Computed values

* orthorhombic Li2NiO2, temperature: 300: r2SCAN+rVV10 phonon thermal conductivity κ_ph in the direction where it is highest, from the Boltzmann equation with r2SCAN at room temperature 66.79 W/mK, lattice thermal conductivity along the least conductive direction at room temperature (BTE, r2SCAN) 16.50 W/mK, r2SCAN Boltzmann-transport lattice thermal conductivity anisotropy (highest/lowest direction) at room temperature 4.05, isotopically pure average lattice thermal conductivity at room temperature (r2SCAN, BTE) 36.74 W/mK, mean fractional phonon linewidth at room temperature from r²SCAN Boltzmann transport calculations 1.2 %, r2SCAN BTE coherent share of κ_lat at room temperature 1 %